DFT results

r2SCAN+SOC predicts that a neutral Mg vacancy in Ba3Mg2In7 [C2/m] (36-atom cell) has a density of states within about 0.4 eV of the Fermi level of 0.444 states/eV per atom.

r2SCAN50 predicts that a N dopant on an O site (NO) (site 6 of 6) in Sr4Hf3ZrO12 [P-1] (1 in 24) (remark: doubtful) has a calculated widest gap near the Fermi level of 5.979 eV.

HSE06 predicts that Lu3ScC3 [Cc] has a transverse speed of sound in a polycrystal of 2.360 km/s and an elastic Debye temperature of 315.4 K.

PBEsol predicts that a Mg dopant on an Al site (MgAl) in Ti2AlN MAX phase (1 in 8) has a density of states within about 0.4 eV of the Fermi level of 0.461 states/eV per atom.